First-principles data

formula & case & method & shortest B-Ir distance [Å] & Bader charge of the B solute [e] & expansion normal to the boundary, relative to the clean one [Å] \\
\hline
B at the Σ5 (210)[001] symmetric tilt grain boundary of Ir (fcc) & at interstitial sites, 1.21 atoms nm⁻² of solute & r2SCAN & 2.09 & 0.35 & 0.07 \\